First-principles data

## Si vacancy with added 3 H near the interface of SiO2 on the polar faces of 4H-SiC, 4H-SiC(0001) Si-face/SiO$_2$, interface no. 1, 0.7 Å on the semiconductor side
DFT-HSE06 results
remark: one site in one model; the passivant doesn't stay bonded at the defect; the defect moves or rebonds away from this site; its rebonding leaves an atom further out short of a bond; its depth differs with its charge
net spin moment (charge state +3): 0.00 μB

## hydrogen interstitial close to the amorphous HfO$_2$/amorphous SiO$_2$ interface, host a-HfO$_2$, depth from interface 1: 1.8 Å, bonded neighbors: 1 O at q = +1, 2 Hf at q = -1
DFT-HSE06 results
remark: one site in one model; the H stays a proton, with its electrons on the stack's own atoms
net spin moment (charge state 0): 1 μB
length of the H atom's shortest bond, to O (charge state 0): 0.967 Å
intrinsic atomic orbital (IAO) charge of the H atom (charge state 0): 0.41 e
largest Hirshfeld spin of one atom, on Hf (charge state 0): 0.33 μB

## Ge vacancy with added 4 H near the interface of pseudomorphic Si0.5Ge0.5 on Si(001), 3.5 Å deep in Si$_{0.5}$Ge$_{0.5}$, measured from interface 1
DFT-HSE06 results
remark: one site in one model
net spin moment (charge state 0): 0.00 μB

## an O vacancy with added H and Cl near the interface of SiO2 on Si(001) (model 2), 0.8 Å into the Si from interface 1
DFT-HSE06 results
remark: one site in one model
net spin moment (charge state +2): 0.00 μB

## a Si dangling bond (backed by two N and one O) with Sb in place of the Si near the interface of Si2N2O on Si(001), 3.4 Å into the amorphous Si2N2O from interface 2
DFT-HSE06 results
remark: one site in one model
net spin moment (charge state 0): 0.00 μB
length of the Sb atom's shortest bond, to O (charge state 0): 2.014 Å
intrinsic atomic orbital (IAO) charge of the Sb atom (charge state 0): 1.39 e

## C dangling bond (backed by three Si) with added OH near the interface of Al2O3 on 4H-SiC(0001), 4H-SiC(000-1) C-face/Al$_2$O$_3$, interface no. 2, 1.0 Å on the semiconductor side
DFT-HSE06 results
remark: one site in one model; involves a charge that breaks a bond of the interface's own; its depth differs with its charge
net spin moment (charge state -2): 0.00 μB

## interstitial O near the interface of amorphous SiO2 on amorphous InGaZnO4, 5.7 Å into the amorphous InGaZnO4 from interface 1, bonded to 1 In + 1 O + 1 Zn at charge +2, bonded to 2 Ga + 1 In + 1 Zn at charge -2
DFT-HSE06 results
remark: one site in one model; the defect moves or rebonds away from this site
net spin moment (charge state -1): 1 μB
length of the O atom's shortest bond, to Ga (charge state -1): 1.796 Å
intrinsic atomic orbital (IAO) charge of the O atom (charge state -1): -0.76 e
largest Hirshfeld spin of one atom, on O (charge state -1): 0.55 μB

## C_O-H complex near the a-Al$_2$O$_3$/a-InGa$_3$Zn$_2$O$_8$ interface, 1.0 Å from interface 1 on the amorphous InGa$_3$Zn$_2$O$_8$ side
DFT-HSE06 results
remark: one site in one model; the passivant doesn't stay bonded at the defect; its depth differs with its charge
net spin moment (charge state +7): 0.00 μB